Simulation summary

HSE06 on r²SCAN geometries predicts that an O atom (bonded to 2 Ga and 1 Zn; 2.99 Å from the defect) at an O vacancy (charge 0; the missing O was bonded to 3 In and 1 Ga; nearest metals In at 1.6 Å, In at 2.2 Å, In at 2.5 Å, Ga at 2.6 Å and Zn at 3.4 Å) in low-density amorphous structure of InGaZnO4 at 4.75 grams per cubic centimetre (remark: such values missed their lab check; a learned potential made the glass; the sign means little, as η is near 1) has a NQCC C_Q for ¹⁷O of 4.94 MHz.